{"formula": "ordered Zr0.5Ti1.5Pt2InSb", "sg": "#5", "xc": "r2SCAN", "remark": "doubtful", "electron band mass [mₑ]": 1.09}
{"formula": "C18H8N4O2", "sg": "C2/m", "case": "at 0.5 GPa", "xc": "r²SCAN+D3(BJ)", "remark": "doubtful", "electron band mass [mₑ]": 1.40}
{"formula": "C4H7BrINTe2", "sg": "Cc", "xc": "LDA", "remark": "doubtful: the result may owe much to the strain of another method's geometry", "electron band mass [mₑ]": 3.66}
{"formula": "FrAg2CuS2", "sg": "#12", "xc": "r2SCAN", "electron band mass [mₑ]": 0.49}
{"formula": "Mg2Pb3S3Se2", "sg": "#44", "xc": "PBEsol", "electron band mass [mₑ]": 0.25}
{"formula": "CaCdNb4O12", "sg": "#12", "case": "-1.5% uniaxial strain along [010]", "xc": "PBEsol", "electron band mass [mₑ]": 1.39}
{"formula": "Cd5ZnS3Se3", "sg": "#156", "case": "-1.5% biaxial strain in the (10-10) plane", "xc": "r2SCAN", "electron band mass [mₑ]": 0.13}
{"formula": "Al5As4Sb", "sg": "I-4", "case": "+1.5% uniaxial strain along [001]", "xc": "HSE06", "electron band mass [mₑ]": 0.32}